Within r2SCAN meta-GGA, CoV2O4(OH) (Cc, No. 9) is found to have a calculated bandgap of 0.21 eV. Within r²SCAN+rVV10, copper niobium sulfide (Fmm2, No. 42) is found to have a calculated bandgap of 1.56 eV. Mn2WF7 (P-1, No. 2) was studied in r²SCAN+U, where its calculated bandgap equals 2.97 eV. Within r²SCAN+rVV10, CsThI3 (Imm2, No. 44) is found to have a calculated bandgap of 0.00 eV. KSr(OH)Se·4H2O (P4mm, No. 99) was studied in r²SCAN+rVV10, where its calculated bandgap equals 3.44 eV. CaTiN2 (P4/nmm) was studied in DD-r²SCANH, where its calculated bandgap equals 2.12 eV. ScTiFe2Si2 (Pmn2_1, No. 31) was studied in GGA-PBE, where its calculated bandgap equals 0.00 eV. Within r2SCAN meta-GGA, CaCrF4 (P4/mcc, No. 124) is found to have a calculated bandgap of 2.46 eV. ordered Cs0.5K0.5 (Cmcm, No. 63) was studied in GGA-PBE, where its calculated bandgap equals 0.00 eV. Within r2SCAN meta-GGA, CaY2ZrO6 (P21) is found to have a calculated bandgap of 5.21 eV. In2Te3 (R3m) was studied in HSE06 hybrid DFT, where its calculated bandgap equals 1.02 eV. When In2Te3 (F-43m) is measured, the band gap is 1.0 eV (298 K). manganese chromate (I4_1md, No. 109) was studied in r²SCAN+rVV10, where its calculated bandgap equals 0.00 eV.